1. LaSc2Al2 (P4/mbm), (100) surface, 8.5 Å film: GAM (remark: doubtful: it includes the strain energy of another functional's geometry) specific surface energy 1.7 J/m²